Calculated properties

TiCuAl₂ (P4/mmm); r²SCAN, with independent particles; film's extinction coefficient k at 365 nm 2.01; film's refractive index n at 365 nm 2.78
WReRu (Cmcm); DFT (r2SCAN); volume 15 Å³ per atom
GeSi₁₁C₁₂ (Pm); DFT (r2SCAN); net magnetic moment 0.0 μB per atom
ZnInON (Pca2₁); perturbation theory (r²SCAN); electronic permittivity, as AMSET was given it 6.8